ZrPdSn [P6₃/mmc, No. 194]
functional: SevenNet-0 (machine-learned potential)
shear modulus (Hill average): 37.01 GPa
Young's modulus (Hill average): 101.2 GPa
elastic constant C11: 188.1 GPa
elastic constant C12: 105.7 GPa
elastic constant C13: 94.31 GPa
elastic constant C33: 178.6 GPa

BaCaSn [Pnma]
functional: r²SCAN+SOC
remark: doubtful: it includes the strain energy of another functional's geometry
energy of formation: -0.83 eV per atom

Pd₅In₂Ge [Pbam, No. 55], Si-on-In substitution (Si_In), substitution level 1/8
functional: r²SCAN+SOC
density of states within about 0.4 eV of the Fermi level: 0.349 states/eV per atom

YSeO₃F [P2₁/m, No. 11]
functional: CHGNet 0.3.0 (machine-learned potential)
volume: 16.8 Å³ per atom

In2Al3P3As2 [Imm2], (100) surface, 8.1 Å film
functional: r2SCAN
electron affinity: 4.05 eV

ZrIrIn₅ [P4/mmm, No. 123], Hf-on-Zr substitution (Hf_Zr), substitution level 1/4
functional: r2SCAN
density of states within about 0.4 eV of the Fermi level: 0.404 states/eV per atom

Pd9Au2Ag [P4/mmm], neutral N interstitial, 24-atom cell, from the pure elements
functional: r²SCAN-L
remark: doubtful: it includes the strain energy of another functional's geometry
defect formation energy: 2.60 eV

AgCuGa₄ [P4/mmm, No. 123]
functional: MACE-MPA-0 (machine-learned potential)
shear modulus (Hill average): 15.63 GPa
Young's modulus (Hill average): 43.21 GPa
elastic constant C11: 84.27 GPa
elastic constant C12: 42.45 GPa
elastic constant C13: 54.84 GPa
elastic constant C33: 78.22 GPa

(100)-oriented Cs₂MoOBr₅ surface [I4mm, No. 107], 15.0 Å thin film
functional: HISS
electron affinity: 4.12 eV

ZrTi₃Mn₂ [P4/mmm, No. 123], Co-on-Mn substitution (Co_Mn), with 12.5% cobalt
functional: r²SCAN+rVV10
density of states within about 0.4 eV of the Fermi level: 0.938 states/eV per atom

(001)-oriented Co₂Ni₃ surface [I4/mmm, No. 139], 17.5 Å thin film
functional: r²SCAN+rVV10
work function: 4.64 eV

rhombohedral LaNiO₃, Be-on-Ni substitution (Be_Ni), with 12.5% beryllium
functional: HSE06
net spin moment of the cell: 6 μB
largest spin moment on one atom: 1.537 μB